Computed values

When the reaction O-H* + HfCl4 → O-HfCl3* + HCl at a full inhibitor layer of butanoic acid (bound by nPrCOOH + OH* → C4H7O2* + H2O; 3.4 per nm²) on amorphous SiO2 with 4.1 OH/nm² (surface cell area 1.45 nm², p = 10 Pa) is calculated with transition-state theory on ωB97M-V//r2SCAN+rVV10 (remark: not checked against measurements; from a constrained structure, not a true saddle; one patch of a glass that a learned potential made; the slab has a lower form; with estimated vibrations), the base-10 logarithm of the unimolecular rate constant from the adsorbed state in s⁻¹ at 250 °C is -6.4.